First-principles data

compound; system; functional; remark; result
aqueous cleavage of the Si-O bond of SiF2-O in the ring SiF2O(SiH2O)3 (a cluster model of SiO2) by water (helped by H3PO4); 3 extra explicit H2O, [etchant] = 1 M, associative pathway; ωB97M-V/SMD//B3LYP-D4; this method missed its lab check; "free energy of the pre-reaction complex with respect to the isolated reactants at 25 °C 20.3 kJ mol⁻¹; Gibbs free energy of the first transition state (Si-O bond formation) relative to the separated reactants at 25 °C 45.4 kJ mol⁻¹; free-energy difference at 25 °C (first intermediate, an adduct, minus separated reactants) 30.8 kJ mol⁻¹; Gibbs free energy change from the isolated reactants to the second transition state (involving 2 H transfers) at 25 °C 44.6 kJ mol⁻¹; relative Gibbs energy of the adduct INT2 (25 °C, separated reactants as zero) 29.9 kJ mol⁻¹; G(TS3) − G(separated reactants) at 25 °C for Si–O bond breaking with 2 H transfers 53.4 kJ mol⁻¹"
the aqueous cleavage of the Si-O bond of Si(OSiH3)2F-OSiH3 (a cluster model of SiO2) by water; 3 further explicit waters, in pure water, associative path; ωB97M-V/SMD//B3LYP-D4; this method missed its lab check; "free energy of the pre-reaction complex with respect to the isolated reactants at 25 °C 20.8 kJ mol⁻¹; Gibbs free energy of the first transition state (Si-O bond formation) relative to the separated reactants at 25 °C 45.3 kJ mol⁻¹; free-energy difference at 25 °C (first intermediate, an adduct, minus separated reactants) 36.9 kJ mol⁻¹; Gibbs free energy change from the isolated reactants to the second transition state (involving 2 H transfers) at 25 °C 63.9 kJ mol⁻¹; relative Gibbs energy of the adduct INT2 (25 °C, separated reactants as zero) 60.5 kJ mol⁻¹; Gibbs free energy of the third intermediate (adduct) relative to the separated reactants at 25 °C 51.3 kJ mol⁻¹"